DFT results

According to r²SCAN with HSE06 band edges, Gd on Ac's site in TmAcWO6 (P312) (remark: further charges may be stable; 4f levels left out) has a donor ionization energy (1+/0) of 3.68 eV.
According to r²SCAN+rVV10 with HSE06 band edges, a Fe_Cu center in Cu₂HgGeTe₂Se₂ (C2, no. 5) (in the growth that favours it most) (remark: further charges may be stable) has an E_form at the VBM (q = +1) of 0.18 eV.